Within HSE06 with spin–orbit coupling, YCuZnAs2 in P3m1, no. 156 is found to have a Seebeck coefficient S (undoped, DOS scattering, 300 K) of 576 μV/K, a Seebeck coefficient S (undoped, DOS scattering, 600 K) of 290 μV/K and a Seebeck coefficient S (undoped, DOS scattering, 900 K) of 204 μV/K.
Within HSE06 with spin–orbit coupling, Ag2GeS3 in Cc, no. 9 is found to have a Seebeck coefficient S (undoped, DOS scattering, 900 K) of -825 μV/K.
GeIr2Se5 in P2/m, no. 10 was studied in HSE06 with spin–orbit coupling, where its Seebeck coefficient S (undoped, DOS scattering, 900 K) equals -600 μV/K.
Within HSE06 with spin–orbit coupling, AgF in Pm-3m is found to have a Seebeck coefficient S (undoped, DOS scattering, 900 K) of -634 μV/K.
Within r2SCAN with spin–orbit coupling, Zn2SnGeAs4 in I-4, no. 82 (remark: The undoped crystal's own electrons and holes change the coefficient by 10 μV/K or more up to 10¹⁸ per cm³ at 600 K and up to 10¹⁹ at 900 K, and the second set's often at heavier doping and lower temperature too. Those values, of which some even have their sign reversed, hang on the gap, and on giving electrons and holes the same relaxation time. r2SCAN usually makes a gap too narrow. HSE06 gives these bands a gap of 0.82 eV) is found to have a Seebeck coefficient S (undoped, DOS scattering, 300 K) of -591 μV/K, a Seebeck coefficient S (undoped, DOS scattering, 600 K) of -274 μV/K and a Seebeck coefficient S (undoped, DOS scattering, 900 K) of -180 μV/K.
Within r2SCAN with spin–orbit coupling, Hg2Cd3SeS4 in I-4m2, no. 119 (remark: The undoped crystal's own electrons and holes change the coefficient by 10 μV/K or more up to 10¹⁸ per cm³ at 600 K and up to 10¹⁹ at 900 K, and the second set's often at heavier doping and lower temperature too. Those values, of which some even have their sign reversed, hang on the gap, and on giving electrons and holes the same relaxation time. r2SCAN usually makes a gap too narrow. HSE06 gives these bands a gap of 0.99 eV) is found to have a Seebeck coefficient S (undoped, DOS scattering, 300 K) of -793 μV/K, a Seebeck coefficient S (undoped, DOS scattering, 600 K) of -371 μV/K and a Seebeck coefficient S (undoped, DOS scattering, 900 K) of -237 μV/K.
Within r2SCAN with spin–orbit coupling, Ca2MgAs2 in Cmc21, no. 36 is found to have a Seebeck coefficient S (undoped, DOS scattering, 900 K) of -725 μV/K.
Be2GeSiAs4 in I-4, no. 82 was studied in r2SCAN with spin–orbit coupling (remark: The undoped crystal's own electrons and holes change the coefficient by 10 μV/K or more up to 10¹⁸ per cm³ at 900 K, and the second set's often at heavier doping and lower temperature too. Those values hang on the gap, and on giving electrons and holes the same relaxation time. r2SCAN usually makes a gap too narrow. HSE06 gives these bands a gap of 1.15 eV), where its Seebeck coefficient S (undoped, DOS scattering, 600 K) equals -350 μV/K and its Seebeck coefficient S (undoped, DOS scattering, 900 K) equals -242 μV/K.